Computed values

Crystal, System, Method, Remark, Result
amorphous Ga-Zn oxide (Ga:Zn = 2:1), "O atom (bonded to 1 Ga and 3 Zn; 2.68 Å from the defect) at an O vacancy holding two H (charge 0; as two H on metals; the missing O was bonded to 2 Ga and 2 Zn; nearest metals Zn at 1.7 Å, Ga at 2.0 Å, Ga at 2.2 Å, Zn at 2.4 Å and Zn at 3.5 Å)", LAK on r2SCAN geometries, such values missed their lab check; a learned potential made the glass, ¹⁷O quadrupolar coupling constant C_Q 1.69 MHz
amorphous GaZnO_x (Ga/Zn = 1/1), "O atom (bonded to 1 Ga and 2 Zn; to 1 Ga and 3 Zn without the defect; 2.62 Å from the defect) at an O vacancy (charge +2; the missing O was bonded to 4 Zn; nearest metals Zn at 2.3 Å, Zn at 2.5 Å, Zn at 2.7 Å, Zn at 2.7 Å and Ga at 3.3 Å)", r²SCAN, such values missed their lab check; a learned potential made the glass, ¹⁷O quadrupolar coupling constant C_Q 4.16 MHz; EFG asymmetry parameter η 0.62